{"compound": "Ca₃Au₂AgIn₃", "space_group": "No. 157", "system": "neutral Au on the In site, 27-atom cell, from the pure elements", "method": "HSE06", "remark": "doubtful: it includes the strain energy of another functional's geometry", "defect formation energy [eV]": -0.09}
{"compound": "NiTeO₄", "space_group": "No. 74", "system": "neutral O vacancy (next to 1 Ni and 2 Te), 24-atom cell, from the pure elements", "method": "r²SCAN", "remark": "not the ground state", "defect formation energy [eV]": 2.69}
{"compound": "Sc₅Sn₂Sb", "space_group": "No. 140", "system": "neutral Sc vacancy (14-fold site), 32-atom cell, from the pure elements", "method": "HSE06", "remark": "doubtful: it includes the strain energy of another functional's geometry", "defect formation energy [eV]": 1.59}
{"compound": "Ca₂LaGa₆", "space_group": "No. 162", "system": "neutral Ga vacancy, 54-atom cell, from the pure elements", "method": "LDA", "remark": "doubtful: it includes the strain energy of another functional's geometry", "defect formation energy [eV]": 2.01}
{"compound": "filled skutterudite ThRu₄P₁₂", "system": "neutral P vacancy, 34-atom cell, from the pure elements", "method": "GAM", "remark": "doubtful: it includes the strain energy of another functional's geometry", "defect formation energy [eV]": 2.77}
{"compound": "La₄SbAs₂Te", "space_group": "No. 10", "system": "neutral Te vacancy, 32-atom cell, from the pure elements", "method": "PET-OMat-S (machine-learned potential)", "defect formation energy [eV]": 3.89}
{"compound": "Ta₂Nb₅", "space_group": "No. 139", "system": "neutral Nb vacancy (site 3 of 3), 35-atom cell, Nb-rich", "method": "PBEsol", "defect formation energy [eV]": 2.97}
{"compound": "CsNa₂Bi", "space_group": "No. 166", "system": "neutral Na vacancy, 32-atom cell, from the pure elements", "method": "PET-OMat-S (machine-learned potential)", "defect formation energy [eV]": 0.83}
{"compound": "ZrTi2N3", "space_group": "P-3m1", "system": "neutral H interstitial, 48-atom cell, from the pure elements", "method": "PET-OMAD-S (machine-learned potential)", "defect formation energy [eV]": 1.51}
{"compound": "Ba₂InO₃Br", "space_group": "No. 129", "system": "neutral O vacancy (next to 2 In), 28-atom cell, from the pure elements", "method": "PBEsol", "defect formation energy [eV]": 3.94}
{"compound": "RbScIn₂Cl₆", "space_group": "No. 146", "system": "neutral In vacancy (site 1 of 2), 30-atom cell, from the pure elements", "method": "r²SCAN", "remark": "doubtful: it includes the strain energy of another functional's geometry", "defect formation energy [eV]": 0.47}
{"compound": "Ca2Rh4AlSi3", "space_group": "P-4m2", "system": "neutral Al vacancy, 40-atom cell, from the pure elements", "method": "PBEsol", "remark": "doubtful", "defect formation energy [eV]": 1.31}
{"compound": "Cd₆SSe₂Te₃", "space_group": "No. 21", "system": "neutral Cd vacancy (next to 2 Se and 2 Te), 24-atom cell, from the pure elements", "method": "HSE06", "remark": "doubtful: it includes the strain energy of another functional's geometry", "defect formation energy [eV]": 2.97}
{"compound": "Ca₂Ag₃Ga₄Al", "space_group": "No. 115", "system": "neutral O at an interstitial site, 30-atom cell, from the pure elements", "method": "vdW-DF-C09", "remark": "doubtful: it includes the strain energy of another functional's geometry", "defect formation energy [eV]": -3.38}
{"compound": "Sr₂TlInI₆", "space_group": "No. 146", "system": "neutral Sr vacancy (site 1 of 2), 30-atom cell, from the pure elements", "method": "PET-OMat-S (machine-learned potential)", "defect formation energy [eV]": 4.53}
{"compound": "Mg₂IrSi₂", "space_group": "No. 127", "system": "neutral Ir interstitial, 40-atom cell, from the pure elements", "method": "OFR2", "remark": "doubtful: it includes the strain energy of another functional's geometry", "defect formation energy [eV]": -0.25}
{"compound": "Nb₄AsP₃", "space_group": "No. 7", "system": "neutral Nb vacancy (next to 2 As and 4 P), 32-atom cell, from the pure elements", "method": "LDA", "remark": "doubtful: it includes the strain energy of another functional's geometry", "defect formation energy [eV]": 4.54}
{"compound": "HfTiMo2N4", "space_group": "C2/m", "system": "neutral Hf vacancy, 32-atom cell, from the pure elements", "method": "PET-OMat-S (machine-learned potential)", "defect formation energy [eV]": 2.14}
{"compound": "In₅GaP₅As", "space_group": "No. 25", "system": "neutral In vacancy (site 5 of 5), 24-atom cell, from the pure elements", "method": "BLYP", "remark": "doubtful: it includes the strain energy of another functional's geometry", "defect formation energy [eV]": 2.42}
{"compound": "TaRu₂RhAl₂", "space_group": "No. 99", "system": "neutral Rh vacancy (site 2 of 2), 48-atom cell, from the pure elements", "method": "LDA", "remark": "doubtful: it includes the strain energy of another functional's geometry", "defect formation energy [eV]": 3.02}
{"compound": "Zr₂NbPt₉", "space_group": "No. 123", "system": "neutral Nb on the Pt site (site 2 of 4), 24-atom cell, from the pure elements", "method": "r²SCAN", "defect formation energy [eV]": 1.38}
{"compound": "HgZn2Te3", "space_group": "Cm", "system": "neutral Zn vacancy, 30-atom cell, from the pure elements", "method": "PBEsol", "remark": "doubtful", "defect formation energy [eV]": 1.86}
{"compound": "K3Au3As2", "space_group": "R-3m", "system": "neutral Au-on-As antisite, 32-atom cell, from the pure elements", "method": "r²SCAN+D3(BJ)", "remark": "doubtful: it includes the strain energy of another functional's geometry", "defect formation energy [eV]": 1.81}
{"compound": "MgCd₂HgS₄", "space_group": "No. 6", "system": "neutral Hg vacancy, 32-atom cell, from the pure elements", "method": "PBEsol", "remark": "doubtful", "defect formation energy [eV]": 3.28}
{"compound": "AuCu2SiS4", "space_group": "I-42m", "system": "neutral Si-on-S antisite, 32-atom cell, from the pure elements", "method": "HSE06", "remark": "doubtful: it includes the strain energy of another functional's geometry", "defect formation energy [eV]": 1.63}
{"compound": "YNi₃AlB", "space_group": "No. 191", "system": "neutral C at an interstitial site, 36-atom cell, from the pure elements", "method": "r²SCAN+rVV10", "defect formation energy [eV]": 2.00}
{"compound": "Cd₂HgSeTe₂", "space_group": "No. 156", "system": "neutral Cd vacancy (next to 4 Se), 36-atom cell, from the pure elements", "method": "LDA", "remark": "doubtful: it includes the strain energy of another functional's geometry", "defect formation energy [eV]": 3.24}
{"compound": "LiSr₃Ru₂O₉", "space_group": "No. 147", "system": "neutral Ru vacancy, 45-atom cell, from the pure elements", "method": "r²SCAN+SOC", "remark": "doubtful: it includes the strain energy of another functional's geometry", "defect formation energy [eV]": 8.26}
{"compound": "In4Al3AsSb6", "space_group": "Cm", "system": "neutral As interstitial, 42-atom cell, from the pure elements", "method": "MACE-MPA-0 (machine-learned potential)", "defect formation energy [eV]": 1.22}
{"compound": "Cu₆TaVTe₈", "space_group": "No. 115", "system": "neutral Cu vacancy (site 1 of 3), 32-atom cell, from the pure elements", "method": "LDA", "remark": "doubtful: it includes the strain energy of another functional's geometry", "defect formation energy [eV]": 1.06}
{"compound": "Cs₂MnSe₂", "space_group": "No. 72", "system": "neutral Se interstitial, 30-atom cell, from the pure elements", "method": "r²SCAN+rVV10", "remark": "not the ground state; doubtful: it includes the strain energy of another functional's geometry", "defect formation energy [eV]": 0.33}
{"compound": "InAl₅N₃As₃", "space_group": "No. 8", "system": "neutral N vacancy (next to 4 Al), 36-atom cell, from the pure elements", "method": "vdW-DF3-opt1", "remark": "doubtful: it includes the strain energy of another functional's geometry", "defect formation energy [eV]": 2.67}